Computed values

crystal; case; method; remark; stable charge with the Fermi level at the VBM of monolayer WSe2 [e]; stable charge with the Fermi level at the CBM of monolayer WSe2 [e]
interstitial H close to the interface between an h-BN overlayer and monolayer WSe2; 3.3 Å into the h-BN from interface 2, bonded to 1 N at charge +1, bonded to 2 B at charge -1; HISS; "one site in one model; shallow levels aren't counted; includes a wider rearrangement of the stack"; 1; -1